Simulation summary

Zr3V2Zn (P4/mmm, no. 123) by r²SCAN (remark: not the ground state; doubtful; without LO-TO splitting) => top optical phonon 222 cm⁻¹